DFT results

one adsorbed Mn atom on an V(110) substrate
functional: DFT (PBEsol)
remark: functionals disagree on its spin
d(ad–V), shortest, most stable site: 2.30 Å
perpendicular height over the clean surface's highest atom, in the most favorable site: 1.72 Å
Bader charge at the lowest-energy site: -0.30 e
magnitude of the adatom's Hirshfeld magnetic moment (spin only) at the lowest-energy site: 3.02 μ_B